Simulation summary

added Be atom in a-Ti₃₈B₂₅N₃₇, geometry-optimized from the largest cavities, site average by RPBE on r²SCAN geometries (remark: the same calculation in r2SCAN missed its lab check; a learned potential made the glass; some hops end in hardly any well; single hops understate the barrier to diffusion) => lowest single-hop migration barrier 1.07 eV, solution energy at the easiest hop's saddle against bulk Be 0.91 eV
an extra Pd atom in amorphous Ni50Zr50, relaxed from the largest voids, mean over sites by RPBE on r²SCAN geometries (remark: the same calculation in r2SCAN missed its lab check; a learned potential made the glass; single hops understate the barrier to diffusion) => lowest single-hop migration barrier 0.90 eV
added Cu atom in a-W₄N, geometry-optimized from the largest cavities, site average by RPBE on r²SCAN geometries (remark: the same calculation in r2SCAN missed its lab check; a learned potential made the glass; single hops understate the barrier to diffusion) => lowest single-hop migration barrier 1.43 eV
added Hf atom in a-NbN, geometry-optimized from the largest cavities, site average by PBEsol on r²SCAN geometries (remark: the same calculation in r2SCAN missed its lab check; a learned potential made the glass; other atoms move most in some hops; some hops don't start from their lowest state; single hops understate the barrier to diffusion) => lowest single-hop migration barrier 2.14 eV, solution energy at the easiest hop's saddle against bulk Hf 0.35 eV
added Au atom in a-Ru₇₀Ta₃₀, geometry-optimized from the largest cavities, site average by PBEsol on r²SCAN geometries (remark: the same calculation in r2SCAN missed its lab check; a learned potential made the glass; single hops understate the barrier to diffusion) => lowest single-hop migration barrier 2.05 eV
added Mg atom in a-Ti₃₈B₂₅N₃₇, geometry-optimized from the largest cavities, site average by r2SCAN meta-GGA (remark: this method missed its lab check; a learned potential made the glass; other atoms move most in some hops; single hops understate the barrier to diffusion) => lowest single-hop migration barrier 1.53 eV, solution energy at the easiest hop's saddle against bulk Mg 1.25 eV
an extra Au atom in amorphous Ni50Ta50, relaxed from the largest voids, mean over sites by r2SCAN meta-GGA (remark: this method missed its lab check; a learned potential made the glass; other atoms move most in some hops; single hops understate the barrier to diffusion) => lowest single-hop migration barrier 2.37 eV
added Au atom in a-WSi₂, geometry-optimized from the largest cavities, site average by RPBE on r²SCAN geometries (remark: the same calculation in r2SCAN missed its lab check; a learned potential made the glass; other atoms move most in some hops; single hops understate the barrier to diffusion) => lowest single-hop migration barrier 1.12 eV, solution energy at the easiest hop's saddle against bulk Au 1.59 eV
added Zn atom in a-W₆₄B₂₀N₁₆, geometry-optimized from the largest cavities, site average by PBEsol on r²SCAN geometries (remark: the same calculation in r2SCAN missed its lab check; a learned potential made the glass; single hops understate the barrier to diffusion) => lowest single-hop migration barrier 2.11 eV, solution energy at the easiest hop's saddle against bulk Zn 3.09 eV
an extra P atom in amorphous W64B20N16, relaxed from the largest voids, mean over sites by r2SCAN meta-GGA (remark: this method missed its lab check; a learned potential made the glass; other atoms move most in some hops; single hops understate the barrier to diffusion) => lowest single-hop migration barrier 1.75 eV, solution energy at the easiest hop's saddle against bulk P 1.65 eV
added Li atom in a-W₃₉Si₂₃N₃₈, geometry-optimized from the largest cavities, site average by RPBE on r²SCAN geometries (remark: the same calculation in r2SCAN missed its lab check; a learned potential made the glass; the glass settled further at some sites; single hops understate the barrier to diffusion) => lowest single-hop migration barrier 0.69 eV, solution energy at the easiest hop's saddle against bulk Li -0.43 eV
added Ti atom in a-Ru₇₂B₂₈, geometry-optimized from the largest cavities, site average by RPBE on r²SCAN geometries (remark: the same calculation in r2SCAN missed its lab check; a learned potential made the glass; other atoms move most in some hops; single hops understate the barrier to diffusion) => lowest single-hop migration barrier 1.62 eV
an extra Nb atom in amorphous Ti47N33O20, relaxed from the largest voids, mean over sites by r2SCAN meta-GGA (remark: this method missed its lab check; a learned potential made the glass; other atoms move most in some hops; the glass settled further at some sites; single hops understate the barrier to diffusion) => lowest single-hop migration barrier 1.39 eV, solution energy at the easiest hop's saddle against bulk Nb 1.93 eV
added Mg atom in a-W₃₆Si₁₄N₅₀, geometry-optimized from the largest cavities, site average by RPBE on r²SCAN geometries (remark: the same calculation in r2SCAN missed its lab check; a learned potential made the glass; other atoms move most in some hops; some hops don't start from their lowest state; single hops understate the barrier to diffusion) => lowest single-hop migration barrier 1.07 eV, solution energy at the easiest hop's saddle against bulk Mg -0.09 eV
added Ti atom in a-Ti₃₈B₂₅N₃₇, geometry-optimized from the largest cavities, site average by r2SCAN meta-GGA (remark: this method missed its lab check; a learned potential made the glass; other atoms move most in some hops; the glass settled further at some sites; single hops understate the barrier to diffusion) => lowest single-hop migration barrier 2.27 eV, solution energy at the easiest hop's saddle against bulk Ti 0.62 eV
added Li atom in a-Ni₅₀Ta₅₀, geometry-optimized from the largest cavities, site average by PBEsol on r²SCAN geometries (remark: the same calculation in r2SCAN missed its lab check; a learned potential made the glass; single hops understate the barrier to diffusion) => lowest single-hop migration barrier 1.18 eV
added Mg atom in a-Ru₅₀Zr₅₀, geometry-optimized from the largest cavities, site average by RPBE on r²SCAN geometries (remark: the same calculation in r2SCAN missed its lab check; a learned potential made the glass; some hops end in hardly any well; single hops understate the barrier to diffusion) => lowest single-hop migration barrier 1.18 eV
added B atom in a-Ta₄₀W₃₅Si₂₅, geometry-optimized from the largest cavities, site average by PBEsol on r²SCAN geometries (remark: the same calculation in r2SCAN missed its lab check; a learned potential made the glass; the glass settled further at some sites; single hops understate the barrier to diffusion) => lowest single-hop migration barrier 0.94 eV, solution energy at the easiest hop's saddle against bulk B 0.32 eV
an extra Li atom in amorphous WSi2, relaxed from the largest voids, mean over sites by RPBE on r²SCAN geometries (remark: the same calculation in r2SCAN missed its lab check; a learned potential made the glass; single hops understate the barrier to diffusion) => lowest single-hop migration barrier 1.11 eV, solution energy at the easiest hop's saddle against bulk Li 0.69 eV
an extra Bi atom in amorphous Ni55W45, relaxed from the largest voids, mean over sites by RPBE on r²SCAN geometries (remark: the same calculation in r2SCAN missed its lab check; a learned potential made the glass; other atoms move most in some hops; single hops understate the barrier to diffusion) => lowest single-hop migration barrier 1.77 eV
added Be atom in a-Ta₅₀Si₂₀N₃₀, geometry-optimized from the largest cavities, site average by RPBE on r²SCAN geometries (remark: the same calculation in r2SCAN missed its lab check; a learned potential made the glass; single hops understate the barrier to diffusion) => lowest single-hop migration barrier 0.87 eV, solution energy at the easiest hop's saddle against bulk Be 1.08 eV
added Au atom in a-Ir₄₅Ta₅₅, geometry-optimized from the largest cavities, site average by RPBE on r²SCAN geometries (remark: the same calculation in r2SCAN missed its lab check; a learned potential made the glass; single hops understate the barrier to diffusion) => lowest single-hop migration barrier 1.64 eV
added Zr atom in a-Ru₃₇Ta₃₇N₂₆, geometry-optimized from the largest cavities, site average by r2SCAN meta-GGA (remark: this method missed its lab check; a learned potential made the glass; single hops understate the barrier to diffusion) => lowest single-hop migration barrier 1.88 eV, solution energy at the easiest hop's saddle against bulk Zr 1.21 eV
added Zr atom in a-Ru₇₀Ta₃₀, geometry-optimized from the largest cavities, site average by PBEsol on r²SCAN geometries (remark: the same calculation in r2SCAN missed its lab check; a learned potential made the glass; single hops understate the barrier to diffusion) => lowest single-hop migration barrier 2.06 eV